Simulation summary

Ni3Cu3Al2 [R3m], Pt substituting for Cu (next to 4 Al, 1 Cu and 3 Ni), 1 in 12 by PBEsol → substitution energy E_sub -0.83 eV
HfSn3S5Se3 [Pm, No. 6] by rVV10 → volume 24.9 Å³/atom
Ba2MoCrO6 [Fm-3m, No. 225] by PBEsol+DMFT → maximum long-time d-shell magnetic moment in the paramagnetic phase 2.731 Bohr magnetons, maximum short-time (τ = 0) d-shell moment 2.927 Bohr magnetons
CsCuF3 [I4/mcm] by PBEsol+DMFT → maximum long-time d-shell magnetic moment in the paramagnetic phase 0.950 Bohr magnetons, maximum short-time (τ = 0) d-shell moment 0.980 Bohr magnetons
Pt3Pd13 [Amm2, No. 38] by r²SCAN → lattice constant a 7.861 Å, unit cell dimension b 7.803 Å, c-axis lattice parameter 7.808 Å
L12 Pt3Ag [Pm-3m, No. 221], Nb substitutional on Pt, 1/24 substitution by HSE06 → substitution energy E_sub -2.50 eV
Mg2MnCl6, sheet by HSE06 → lattice constant a 3.670 Å, unit cell dimension b 19.08 Å, thickness d from the bottommost to the topmost atom 2.752 Å
Y2ZrP3 [I4/mmm, No. 139], (1 0 0) surface, 7.7 Å thick by HSEsol+SOC → electron work function 3.65 eV
Pb5S3Se2 [C2/m], (110) surface, 8.0 Å film by PBEsol → conduction band minimum below the vacuum level 3.75 eV
HfTiSe2Te2 [Cm, No. 8], ultrathin sheet, 1L by r2SCAN-L (remark: doubtful: it includes the strain energy of another functional's geometry) → formation energy per atom -1.09 eV per atom
Mg4IrPdGe2 [P-6m2], neutral Mg vacancy (next to 3 Ge, 1 Ir, 4 Mg and 3 Pd), 32-atom cell by r²SCAN → average outward relaxation of the first-neighbor shell around the defect -0.165 Å, max. displacement of host atoms 0.559 Å
Ga2Al4AsSb5 [Pmm2, No. 25], neutral Al vacancy defect (site 2 of 3), 24-atom supercell by HSE06 → calculated widest gap in the density of states around E_F 0.323 eV, calculated HOMO-LUMO energy gap ΔE_HL 0.000 eV
MgZn3Se3Te [R3m], Cu substituting for Zn (site 3 of 3), 1 in 12 by r²SCAN (remark: doubtful: the moment doesn't fit the electron count, so bands are partly filled on this k-mesh) → net spin magnetization integrated over the cell 0.556 Bohr magnetons, maximum site-projected spin moment 0.138 Bohr magnetons
Mg2PdGa8 [P4/mmm, No. 123] by BEEF-vdW → density of states N(E) averaged over approximately E_F ± 0.4 eV 0.359 states/eV per atom
LaTa2N4 [Cmcm], Y substituting for La, 1 in 6 by HSE06 → substitution energy E_sub -0.55 eV
Ni3Cu [P4/mmm, No. 123] by LDA → density of states N(E) averaged over approximately E_F ± 0.2 eV 1.424 states/eV per atom, mean magnitude of the group velocity on the Fermi surface 2.155 10⁵ m/s, spin polarization near the Fermi level -70.42 %, maximum site-projected spin moment 0.575 Bohr magnetons
Ti8C3N2 [C2/m, No. 12], (1 1 0) surface, 15.4 Å thick by r²SCAN → avg. NN distance r_NN 2.060 Å, slab thickness between the outermost nuclei 13.91 Å, minimum nearest-neighbour distance 1.960 Å
Ti4C2AsSe [P-6m2, No. 187], neutral Ti vacancy defect (site 2 of 2), 32-atom supercell by LAK → density of states N(E) averaged over approximately E_F ± 0.4 eV 0.467 states/eV per atom
La3Bi7 [Cmmm, No. 65], (1 0 0) surface, 9.7 Å thick by r2SCAN+SOC (remark: doubtful: it includes the strain energy of another functional's geometry) → surface formation energy 0.36 J m-2
La2Y3Bi4Sb [Imm2, No. 44] by SCAN (remark: doubtful: it includes the strain energy of another functional's geometry) → formation energy per atom -1.18 eV per atom
CdHg3STe3 [Amm2, No. 38], Zn substitutional on Cd, 1/4 substitution by PET-OMat-S (machine-learned potential) → substitution energy E_sub 0.17 eV
Sc3Pd2Zn7 [C2/m, No. 12], Pt substitutional on Pd, 1/6 substitution by HSE06 → density of states N(E) averaged over approximately E_F ± 0.4 eV 0.537 states/eV per atom
La3NTeSe [P2_1/m, No. 11], (1 1 0) surface, 7.6 Å thick by LDA → density of states N(E) averaged over approximately E_F ± 0.2 eV 0.505 states/eV per atom
LaSc2Ga2 [I4/mmm, No. 139], (1 0 0) surface, 6.6 Å thick by PBEsol → density of states N(E) averaged over approximately E_F ± 0.2 eV 1.575 states/eV per atom
Ir2HgO6 [P-31m, No. 162], neutral Ir vacancy defect, 27-atom supercell, referenced to the pure elements by BLYP (remark: doubtful: it includes the strain energy of another functional's geometry) → defect formation enthalpy ΔH_f 3.59 eV
MgYScAl [F-43m, No. 216] by PET-OMAD-S (machine-learned potential) → formation energy per atom -0.28 eV per atom
Y4RuIr2 [R-3m, No. 166], neutral H interstitial, 28-atom supercell by r²SCAN → density of states N(E) averaged over approximately E_F ± 0.4 eV 0.473 states/eV per atom
V4Co5Sb5 [I-4, No. 82], neutral Sb antisite on the vanadium site, 28-atom supercell by PBE0 → calculated widest gap in the density of states around E_F 1.865 eV, calculated HOMO-LUMO energy gap ΔE_HL 1.865 eV
Y5Ir4Ni [P4/mmm], (110) surface, 4.7 Å film by GAM (remark: doubtful: it includes the strain energy of another functional's geometry) → surface formation energy 1.26 J m-2
NiCuAl2 [R3m, No. 160] by EAM (force field) (remark: doubtful: it relaxed to a cell whose proportions differ from the given one's by over 8%) → volume 14.1 Å³/atom
RuAl2 [I4/mmm, No. 139], Bi substitutional on Al, 1/18 substitution by MVS → calculated HOMO-LUMO energy gap ΔE_HL 0.000 eV
TiSn2PtS8 [P2/m, No. 10], neutral native Pt interstitial, 24-atom supercell, referenced to the pure elements by r2SCAN+D3(BJ)-ATM+SOC → defect formation enthalpy ΔH_f 0.69 eV